We ran HSE06 + a hydrogenic model with r2SCAN's band mass on interstitial Li in Ta3N5 in Cmcm (remark: a lower state may be missing; this method missed its lab check) and found that its transition level above valence band (+1/0) is 2.27 eV and its transition level below conduction band (+1/0) is 0.00 eV.

When tetrakis(dimethylamido)hafnium adsorbed on a full inhibitor layer of tris(dimethylamino)(methyl)silane (bound by SiMe(NMe2)3 + H* → SiC5H15N2* + C2H7N; 1.4 per nm²), less one molecule per cell, on amorphous SiO2 with 4.1 OH per nm² (1.45 nm² cell) is calculated with transition-state theory on ωB97M-V//r2SCAN+rVV10 (remark: not checked against measurements; one patch of a glass that a learned potential made; the slab has a lower form; with estimated vibrations), the Arrhenius activation energy of molecular desorption (250 °C) is 1.14 eV, the log10 of the rate constant of molecular desorption in s⁻¹ (150 °C) is 5.5, the log10 of the rate constant of molecular desorption in s⁻¹ (250 °C) is 8.1 and the log10 of the rate constant of molecular desorption in s⁻¹ (350 °C) is 9.8.

We ran r2SCAN+rVV10 on a top Al atom (originally bonded to 3 O) carrying 3 Cl and 2 CO (the surface has 3 H on its O atoms) on bare amorphous Al2O3 (1.11 nm² cell) (remark: a state may be metastable; one patch of a glass that a learned potential made) and found that its Bader charge of the Al atom is 2.53 e, its total Bader charge of the ligands is -2.53 e, its outward displacement of the Al atom is 1.90 Å, its length of the Al atom's shortest bond to the surface is 1.82 Å and its number of the Al atom's remaining bonds to the surface is 1.

We ran transition-state theory on r2SCAN+rVV10 on the reaction SiCl2(g) + Cl* → SiCl3* (insertion in a surface bond) at a surface Si atom on Cl-covered Si0.5Ge0.5(001)-2×1, strained to the lattice of Si (−2.0%) (2.36 nm² cell) (remark: not checked against measurements; one random arrangement of the alloy) and found that its log10 of the rate constant of crossing the barrier in s⁻¹ (from the adsorbed state, 800 °C) is 10.0.

We ran r2SCAN meta-GGA on an In atom (neighbours O at 2.14, 2.15, 2.18, 2.22, 2.31 and 2.52 Å; nearest metal Zn at 3.03 Å; 2.76 Å from the defect) at interstitial H (charge 0; as H on metal; nearest metals In at 2.0 Å, Ga at 2.1 Å, Ga at 2.7 Å, Ga at 2.7 Å and In at 2.8 Å) in a-InGaZnO4 model prepared by cooling at 3 K/ps (remark: a learned potential made the glass; the structure isn't a minimum in HSE06; this method's Ga and In couplings were 30 to 70% too small in two measured radicals; the isotropic part lacks core polarization; this form is never the stable one in HSE06) and found that its isotropic ¹¹⁵In hyperfine coupling is -39.3 MHz, its principal ¹¹⁵In hyperfine value (smallest in size) is -38.3 MHz, its principal ¹¹⁵In hyperfine value (middle in size) is -39.1 MHz and its principal ¹¹⁵In hyperfine value (largest in size) is -40.5 MHz.

We ran PBE0-D3(BJ)//ωB97X-D3(BJ) on the gas-phase dissociation Nb(vinyl)F4 → NbF4 + C2H3 (remark: not checked against measurements) and found that its bond dissociation energy at 0 K is 2.65 eV.

We ran PBEsol (partly with r2SCAN force constants) + T-matrix and Boltzmann transport on substitutional tungsten in Si (neutral defect with 2 unpaired electrons, concentration 1 × 10²⁰ cm⁻³) (remark: the same calculation in r2SCAN missed its lab check; leaves out scattering by the defect's spin or reorientation; from a small supercell, whose images affect the defect strongly) and found that its lattice thermal conductivity at 300 K (with only the defect's mass change) is 52.0 W/(m K) and its lattice thermal conductivity at 300 K (with only the defect's force-constant change) is 80.9 W/(m K).

When lead replacing silicon in β-Si3N4 (charge -2, atom: N with 2 Si at 1.62 Å, 1.8 Å from the defect) is calculated with HSE06 ΔSCF on r2SCAN geometries (remark: such values missed their lab check), the core-level N 1s binding-energy shift (relative to the same site in the perfect crystal) is -3.59 eV and the core-level N 1s binding-energy shift (relative to the mean over N's sites in the perfect crystal) is -3.90 eV.

We ran r2SCAN+rVV10 on one Xe atom in hydrogenated amorphous carbon (a-C:H) with 36% H (modelled as C96H54) (at one cell's bottleneck, in a ring of 21 C atoms, centred 1.62 Å from the nearest atom of the undisturbed glass, closest contact Xe to H 2.14 Å, at the transition state) (remark: the glass is a bond-switching model) and found that its Bader charge of Xe is 0.10 e, its largest displacement of an atom of the glass is 1.25 Å and its strain energy of the glass is 1.83 eV.

When gaseous WO3 (name: tungsten trioxide) is calculated with ωB97M-V//ωB97X-D3(BJ), the O 2p share of the orbital emptied by vertical ionization is 98 % and the root-mean-square radius of the orbital emptied by vertical ionization is 1.6 Å.

We ran DFT (PBEsol) on pseudomorphic Re on Ir(100) (remark: the same calculation in r2SCAN+rVV10 missed its lab check on wetting) and found that its energy per atom to add monolayer 1 from the unstrained bulk metal (negative if it wets) is 0.35 eV, its energy per atom to add monolayer 2 from the unstrained bulk metal is -0.02 eV, its energy per atom to add monolayer 3 from the unstrained bulk metal is -0.03 eV, its change in surface energy from the first monolayer, against the bulk metal is 0.76 J/m², its binding energy per atom of the first monolayer against free atoms (positive if bound) is 8.44 eV and its energy per atom to bury the first monolayer under the substrate's top layer is -0.99 eV.

We ran ωB97M-V/SMD//B3LYP-D4 with no outer waters and a literature proton hydration energy on the aqueous equilibrium [TaF2(OH)3(H2O)] ⇌ [TaF2(OH)4]⁻ + H⁺ (remark: this method missed its lab check; the method's mean absolute error on like measurements is 4.1 log units) and found that its pKa at 25 °C is 1.9 and its standard Gibbs energy of reaction at 25 °C is 11.0 kJ/mol.

We ran harmonic transition-state theory on rev-vdW-DF2 on the SiI* + H* → HI* + Si* step on the Si-terminated (110) facet of Mo5Si3 (remark: this method missed its lab check on barriers) and found that its log10 of the forward rate constant in s⁻¹ (200 °C, per site at unit coverages) is -5.8, its log10 of the forward rate constant in s⁻¹ (300 °C, per site at unit coverages) is -2.4, its log10 of the forward rate constant in s⁻¹ (400 °C, per site at unit coverages) is 0.0 and its log10 of the backward rate constant in s⁻¹ (300 °C, per site at unit coverages) is 11.0.

We ran PBE0-D3(BJ) on the gas-phase reaction [InH]2 → 2 InH (remark: not checked against measurements) and found that its dissociation enthalpy at 298 K is 124.0 kJ/mol and its reaction entropy at 298 K and 1 bar is 123 J/(mol K).

We ran DFT (PBEsol) on Ca and Ta co-doped wurtzite AlN (4.17% and 2.08% of cation sites, respectively) (zero stress, one Al45Ca2TaN48 special quasirandom structure (SQS)) (remark: the same calculation in r2SCAN+rVV10 missed its lab check) and found that its optical permittivity perpendicular to c is 4.74 and its optical permittivity along c is 4.99.

When the gas-phase dissociative ionization e⁻ + Mo(NtBu)2H2 → Mo(NtBu)H2⁺ + NtBu + 2 e⁻ is calculated with PBE0-D3(BJ)//ωB97X-D3(BJ) (remark: not checked against measurements; the double hybrid and the other functionals disagree), the thermochemical threshold energy at 0 K is 11.64 eV.

We ran DD-RSH-CAM on tungsten replacing hafnium in HfZrO4 in P21, no. 4 (chemically ordered alloy) (remark: spin-orbit coupling matters here, and is left out; less sure for a partly filled d or f shell) and found that its transition level above valence band (-1/-3) is 5.80 eV, its transition level below conduction band (-1/-3) is 0.94 eV, its transition level above valence band (-3/-4) is 5.92 eV and its transition level below conduction band (-3/-4) is 0.83 eV.

When an O atom (bonded to 4 Hf at 2.11 to 2.33 Å; 1.9 Å into the amorphous HfO2 from the SiO2/HfO2 interface nearest the channel's upper face) in a stack of HfO2/SiO2 on Si(001) is calculated with HSE06 hybrid DFT (remark: one small model of the interface), the intrinsic-atomic-orbital (IAO) charge of O (ground state) is -0.81 e.

We ran rev-vdW-DF2 on Ru(CH3C(O)CHC(CH2)O)(acac) adsorbed on Ru(10-15) (acac: acetylacetonate) (remark: this method missed its lab check) and found that its formation energy (against Ru(s), CH4(g), H2O(g) and H2(g)) is 6.84 eV.

When a surface O atom (bonded to H and 2 Hf; donating an H bond to Br; 0.1 Å above the adsorbate-free surface's top heavy atom) beside reacted HBr (split into Br (on Hf) and H (on O)) on bare monoclinic HfO2(001) (coverage 0.95 per nm²) is calculated with HSE06 ΔSCF on r2SCAN+rVV10 geometries (remark: its lab check passed, but had no case like this; the surface is metastable, as it has a lower form; other products may be lower), the core-level O 1s binding energy (from the vacuum level of the adsorbate-free surface, calibrated to one measured line) is 537.47 eV and the core-level O 1s binding-energy shift (relative to the substrate's own line) is 1.42 eV.

When butane adsorbed on bare Cu(111) (coverage 1.14 per nm², intact) is calculated with r2SCAN+rVV10 (remark: this method missed its lab check), the adsorption energy (negative if bound) is -0.52 eV.

We ran RPBE//rev-vdW-DF2 on dissociation of adsorbed C2H2 into 2 adsorbed CH on Ir(111) at a Si precoverage of 16.5 nm⁻² (1.03 nm² of surface per periodic cell) (remark: the layer has a lower arrangement that the search missed; the surface itself rearranges; the layer is metastable; the clean surface's value is doubtful) and found that its energy of the transition state less that on the clean surface, both relative to the gas is 0.92 eV.

When the gas-phase electron-impact dissociative ionization SrI2 + e⁻ → I⁺ + SrI + 2e⁻ is calculated with CCSD(T)//ωB97X-D3(BJ) (remark: not checked against measurements), the thermochemical threshold energy at 0 K is 13.87 eV.

When O on As's site next to Si on Ga's site in zinc-blende GaAs in F-43m (charge 0, atom: O with 1 Si at 1.62 Å and 1 Ga at 1.97 Å, part of the defect) is calculated with HSE06 ΔSCF on r2SCAN geometries (remark: such values missed their lab check; one k-point can split like atoms by about 0.3 eV), the core-level O 1s binding-energy shift (relative to O on As's site at charge +1) is -0.38 eV.